compound & symmetry & theory & result \\
\hline
Hg4SnSe4Te & R3m & vdW-DF-C09 & V/N 24.6 A^3/atom \\
Ru₃SiSnY & P6̄m2 & RPBE & DOS within ~0.2 eV of E_F 0.919 states/eV per atom; near-E_F spin polarization -15.71 %; maximum atom-resolved spin moment 0.239 μB \\
CdSiMoO6 & P312 & LAK & ΔH_f -2.22 eV/atom \\
S₅TaV & Pm & DFT-PBE & net magnetic moment μ 0.03 μ_B/atom \\